{"compound": "Ba4Zr3S10", "space_group": "I4/mmm", "system": "+3% uniaxial strain along [110]", "method": "PBEsol", "volume [Å³ per atom]": 25.9}
{"compound": "Co7 Li4 O16", "space_group": "#4", "method": "PBEsol+SOC", "maximum atom-resolved spin moment [μB]": 2.623, "magnitude of the largest atomic orbital magnetic moment [μB]": 0.096}
{"compound": "Ta5 Zr2", "space_group": "#139", "method": "MGGAC", "mean density of states in a window of roughly ±0.2 eV centred on EF [states/eV per atom]": 1.282}
{"compound": "Ca1 La1 Pt2 Si4", "space_group": "#38", "system": "in the CaLaNi2Si4 lattice", "method": "PET-OMat-S (machine-learned potential)", "compression modulus [GPa]": 164}
{"compound": "I3 O1 W1", "space_group": "#12", "method": "rev-vdW-DF2", "mean density of states in a window of roughly ±0.2 eV centred on EF [states/eV per atom]": 0.809}
{"compound": "Cr1 O3 Si1", "space_group": "#51", "system": "in the ZnSiO3 lattice", "method": "vdW-DF-C09", "maximum atom-resolved spin moment [μB]": 3.638}
{"compound": "Ag1 Au2 In2 Pt1", "space_group": "#160", "method": "PET-OMat-S (machine-learned potential)", "formation energy per atom [eV atom⁻¹]": -0.10}
{"compound": "Ca1 Cr1 Rh2", "space_group": "#123", "system": "at 12 GPa", "method": "r2SCAN", "net magnetic moment μ [μB/atom]": 0.62}